{"compound": "elementary step (CH₃)₃CNH₂* → CH₃C(CH₂)(CH₃)NH₂* + H* on EtCp-covered Ru(0001) (1.9 EtCp nm⁻²)", "system": "1.59 nm² surface supercell", "method": "harmonic transition-state theory on r2SCAN+rVV10//rev-vdW-DF2", "remark": "the same calculation in rev-vdW-DF2 missed its lab check on clean surfaces' barriers; any barrier to entering the layer is left out; may be too fast, as any rise to the separated fragments isn't counted", "log10 of the probability of reaction per impinging gas molecule at 300 °C, provided the layer does not block it": -0.1}
{"compound": "reaction Mo(CH2CHCH2)Cp(CO)2* → Mo(CH2CHCH)Cp(CO)2* + H* on Mo(110) precovered with 1.7 (Cp) per nm²", "system": "1.75 nm² surface supercell", "method": "harmonic transition-state theory on RPBE//rev-vdW-DF2", "remark": "no saddle, as the path falls straight to the products; may be too fast, as any rise to the separated fragments isn't counted", "log10 of the probability of reaction per impinging gas molecule at 300 °C, provided the layer does not block it": 0.0}
{"compound": "surface reaction Rh(CH₂CHCH₂)₃_ads → Rh(CH₂CHCH₂)₂(CH₂CHCH)_ads + H_ads on Rh(111) with 12.7 × 10¹⁴ cm⁻² of preadsorbed H", "system": "1.57 nm² surface supercell", "method": "harmonic transition-state theory on optB88-vdW//rev-vdW-DF2", "remark": "the same calculation in rev-vdW-DF2 missed its lab check on clean surfaces' barriers; any barrier to entering the layer is left out; may be too fast, as any rise to the separated fragments isn't counted", "log10 of the probability of reaction per impinging gas molecule at 300 °C, provided the layer does not block it": 0.0}